Relaxed structures from a DFT study of the reaction Ni(CO)* → Ni* + CO* on Al/Ni-terminated NiAl(110) precovered with 4.3 Al(CH3) per nm²

They can include metastable forms and reference structures, such as a clean host or a free molecule. Learned potentials proposed many of the starting structures, and made any amorphous part.

A slab (Al36C4H12Ni32), relaxed in rev-vdW-DF2 with the first 32 atoms held:
84
Lattice="9.9787 0 0 -3.3262 9.408 0 0 0 25" pbc="T T F"
Ni 0 0 6
Al 2.495 0 6
Ni 4.989 0 6
Al 7.484 0 6
Al -0.832 2.352 6
Ni 1.663 2.352 6
Al 4.158 2.352 6
Ni 6.652 2.352 6
Ni -1.663 4.704 6
Al 0.832 4.704 6
Ni 3.326 4.704 6
Al 5.821 4.704 6
Al -2.495 7.056 6
Ni 0 7.056 6
Al 2.495 7.056 6
Ni 4.989 7.056 6
Al 0.832 1.176 8.037
Ni 3.326 1.176 8.037
Al 5.821 1.176 8.037
Ni 8.316 1.176 8.037
Ni 0 3.528 8.037
Al 2.495 3.528 8.037
Ni 4.989 3.528 8.037
Al 7.484 3.528 8.037
Al -0.832 5.88 8.037
Ni 1.663 5.88 8.037
Al 4.158 5.88 8.037
Ni 6.653 5.88 8.037
Ni -1.663 8.232 8.037
Al 0.832 8.232 8.037
Ni 3.326 8.232 8.037
Al 5.821 8.232 8.037
Ni 3.316 4.713 10.044
Al 5.82 4.712 10.047
Al 2.495 7.056 10.02
Al 7.484 7.054 10.038
Al -0.829 9.4 10.045
Ni 1.674 9.4 10.043
Ni -0.003 0.007 10.059
Al 7.492 0.03 10.081
Ni 1.644 2.346 10.067
Al -0.831 2.351 10.14
Al 4.159 2.353 10.054
Ni 6.674 2.36 10.071
Al 0.824 4.674 10.081
Ni 8.318 4.692 10.065
Ni 0.003 7.041 10.051
Ni 4.985 7.07 10.052
Ni 3.324 1.144 11.97
Ni 4.994 3.563 11.972
Ni 1.718 5.9 11.989
Ni 6.642 5.903 12.027
Ni -1.652 8.208 12.021
Ni 3.272 8.211 11.988
Al 0.868 1.125 12.144
Al 5.748 1.216 12.133
Al 2.566 3.489 12.136
Al -0.817 5.868 12.077
Al 5.803 8.246 12.079
Al 7.453 3.575 12.163
Al 4.168 5.895 12.197
Al 0.822 8.217 12.193
Ni 8.227 1.17 12.27
Ni 0.085 3.534 12.265
Al -2.494 7.062 13.934
Al 0.952 4.933 13.983
Al 4.015 9.188 13.986
Al -0.8 2.327 14.089
C 1.189 5.324 15.896
C 7.466 7.1 15.899
C 3.742 8.823 15.898
H 1.324 6.407 16.035
H 3.05 7.975 16.013
C -0.714 2.297 16.061
H 2.09 4.821 16.282
H 6.614 6.528 16.298
H -1.588 6.67 16.314
H -2.591 8.136 16.265
H 6.637 0.283 16.418
H 0.3 2.539 16.414
H 4.684 8.557 16.403
H 8.986 1.317 16.472
H 8.575 3.044 16.488
H 0.335 5.001 16.508
